{"formula": "ScIn2BN4", "sg": "C2/m", "xc": "PBE0-1/3", "calculated smallest direct gap [eV]": 2.703}
{"formula": "YHBrI", "sg": "P6_3mc", "xc": "rVV10", "lowest optical phonon at the zone centre (negative if imaginary) [cm⁻¹]": 18.39}
{"formula": "geikielite (MgTiO3)", "sg": "R-3", "case": "+3% biaxial strain in the (11-20) plane", "xc": "DFT (PBEsol)", "calculated smallest direct gap [eV]": 3.460, "measured": "unstrained MgTiO3 (geikielite, R-3): band gap 3.7 eV"}
{"formula": "CaCu2Se2", "sg": "P-3m1", "xc": "DFT (r2SCAN)", "volume [Å³ per atom]": 19.5}
{"formula": "Cs3CuF6", "sg": "P-1", "xc": "SevenNet-l3i5 (machine-learned potential)", "remark": "doubtful; without LO-TO splitting", "top optical phonon [cm⁻¹]": 459}
{"formula": "ZrNbMo", "sg": "Imma", "xc": "DFT (PBEsol)", "longitudinal speed of sound in a polycrystal [km/s]": 5.448, "transverse speed of sound in a polycrystal [km/s]": 2.553, "elastic Debye temperature [K]": 322.7}
{"formula": "ZrTiTe4", "sg": "P2/m", "case": "-2% [001] uniaxial strain", "xc": "optB88-vdW", "remark": "doubtful", "density of states within about 0.2 eV of the Fermi level [states/eV per atom]": 0.378}
{"formula": "SrAgLaIn", "sg": "P4mm", "case": "lattice parameters set to SrMgLaIn values", "xc": "hybrid DFT (HSE06)", "calculated band gap [eV]": 0.00}
{"formula": "K2CuF2Br2", "sg": "C2/m", "xc": "r2SCAN+rVV10", "remark": "doubtful", "hole mass (harmonic mean over directions) [m_e]": 1.474}
{"formula": "HfW3Se7Te", "sg": "P3m1", "xc": "r2SCAN+D3(BJ)", "density of states within about 0.4 eV of the Fermi level [states/eV per atom]": 0.133}
{"formula": "Sr4NBiO", "sg": "I4mm", "xc": "r2SCAN+D3(BJ)", "remark": "doubtful", "mean electronic relative permittivity": 7.962, "long-wavelength refractive index (mean over directions)": 2.822}
{"formula": "MoN", "sg": "P63/mmc", "case": "-1.2% biaxial strain in the (10-10) plane", "xc": "DFT (r2SCAN)", "density of states within about 0.2 eV of the Fermi level [states/eV per atom]": 0.355, "energy relative to the unstrained cell [meV/atom]": 7.114, "mean in-plane stress, positive in tension [GPa]": -9.682}
{"formula": "In3GaAsSb3", "sg": "Pm", "xc": "optB88-vdW", "remark": "doubtful: it includes the strain energy of another functional's geometry", "energy of formation [eV per atom]": -0.10}
{"formula": "Sr2AuP", "sg": "Fm-3m", "xc": "PET-MAD-S 1.6 (machine-learned potential)", "longitudinal speed of sound in a polycrystal [km/s]": 3.659, "transverse speed of sound in a polycrystal [km/s]": 2.113, "elastic Debye temperature [K]": 234.6}
{"formula": "Ga3AlPAs3", "sg": "Pmm2", "case": "(001) biaxial strain, ε = +1%", "xc": "DFT (r2SCAN)", "lowest optical phonon at the zone centre (negative if imaginary) [cm⁻¹]": 78.45, "mean electronic relative permittivity": 10.21, "long-wavelength refractive index (mean over directions)": 3.195}
{"formula": "LaIrZn", "sg": "P-6m2", "xc": "rev-vdW-DF2", "elastic constant C13 [GPa]": 63.53, "elastic constant C33 [GPa]": 108.9, "elastic constant C44 [GPa]": 28.31, "Poisson's ratio (Hill average)": 0.427}